Computed values

* Ca1 F6 Fe1 (P-1): r2SCAN+U elastic constant C24 14.2 GPa, elastic constant C25 9.6 GPa, elastic constant C26 -2.8 GPa, elastic constant C34 -4.5 GPa, elastic constant C35 -2.0 GPa, elastic constant C36 -1.8 GPa
* Ba3 Pd3 Sn1 (Cmcm): r²SCAN elastic constant C44 16.5 GPa, elastic constant C55 12.6 GPa, elastic constant C66 16.3 GPa